At the harmonic transition-state theory on optB88-vdW//rev-vdW-DF2 level, the reaction CH3CH2OH* → CH3CHOH* + H* on Rh(111) precovered with 2.5 Me-amd per nm² (1.57 nm² cell, Me-amd: N,N'-dimethylacetamidinate) (remark: the same calculation in rev-vdW-DF2 missed its lab check on clean surfaces' barriers) shows a 200 °C forward rate constant, log10(k/s⁻¹) of 4.2, a 300 °C forward rate constant, log10(k/s⁻¹) of 5.6, a 400 °C forward rate constant, log10(k/s⁻¹) of 6.6 and a log10 of the reverse rate constant in s⁻¹ at 300 °C, per site at unit coverages of 6.8.

According to harmonic transition-state theory on RPBE//rev-vdW-DF2, SiBr₃Cl(ads) → SiBr₃(ads) + Cl(ads) on HfSi(210) (Si termination, b < c < a setting) (remark: the path may rise further; only an estimate, as no saddle converged; further bonds break past the saddle; the reactant is unbound in this method, so this means little) has a 200 °C forward rate constant, log10(k/s⁻¹) of 12.0, a 300 °C forward rate constant, log10(k/s⁻¹) of 12.0 and a 400 °C forward rate constant, log10(k/s⁻¹) of 12.0.

At the harmonic transition-state theory on optB88-vdW//rev-vdW-DF2 level, the reaction Ru(C2H5)Cp(CO)2* + O* → Ru(C2H4)Cp(CO)2* + OH* on Ru(10-11) (remark: the same calculation in rev-vdW-DF2 missed its lab check on barriers; the barrier may be far too high, as the path may not begin at the reactant's lowest pose; only an estimate, as no saddle converged; further bonds break past the saddle) shows a 200 °C forward rate constant per site at unit coverages, log10(k/s⁻¹) of 1.0, a 300 °C forward rate constant per site at unit coverages, log10(k/s⁻¹) of 3.0 and a 400 °C forward rate constant per site at unit coverages, log10(k/s⁻¹) of 4.5.

According to harmonic transition-state theory on rev-vdW-DF2, the SiHCl₃* → SiHCl₂* + Cl* step on Ni/Si-terminated NiSi(111) carrying 1.3 preadsorbed N,N'-diisopropylacetamidinate (iPr-amd) ligands per nm² (1.54 nm² cell, iPr-amd: N,N'-diisopropylacetamidinate) (remark: this method missed its lab check on clean surfaces' barriers; a lower path, on which other bonds change too, may exist) has a 200 °C forward rate constant, log10(k/s⁻¹) of 1.2, a 300 °C forward rate constant, log10(k/s⁻¹) of 3.2, a 400 °C forward rate constant, log10(k/s⁻¹) of 4.6, a log10 of the reverse rate constant in s⁻¹ at 300 °C, per site at unit coverages of -7.6 and a log10 γ (reaction probability per gas-phase collision with the surface, no blocking by the layer, 300 °C) of -9.0.